DFT results

V$_5$O$_{12}$ in #14 by r²SCAN+U => volume dependence of the magnetic moment, ∂ln m/∂ln V -0.07, bulk modulus of elasticity 45.8 GPa
SrY$_8$ in #69 by r2SCAN (remark: metallic, and in good metals electrons carry most of the heat) => K/μ 1.97, longitudinal sound velocity 3.72 km s⁻¹, speed of sound (transverse waves) 2.05 km s⁻¹, average sound velocity 2.28 km s⁻¹, Debye temp. 207 K, minimum phonon thermal conductivity 0.41 W m⁻¹ K⁻¹